Calculated properties

formula  symmetry  system  functional  result
sapphire (alumina)  -  point defect P<sub>O</sub>, charge-neutral, 1 unpaired spin  DFT-HSE06  distance from P to Al (the 2 nearest Al) 2.10 Å; stretching force constant between P and Al (the 2 nearest Al) 18.9 eV/Å²; distance from P to Al (the 3rd to 4th nearest Al) 2.23 Å; stretching force constant between P and Al (the 3rd to 4th nearest Al) 10.0 eV/Å²
wurtzite aluminum nitride  No. 186  point defect P<sub>N</sub>, charge state q = 0  DFT-PBEsol  distance from P to Al (the 3 nearest Al) 2.17 Å; stretching force constant between P and Al (the 3 nearest Al) 13.9 eV/Å²; distance from P to Al (the 4th nearest Al) 2.22 Å; stretching force constant between P and Al (the 4th nearest Al) 10.9 eV/Å²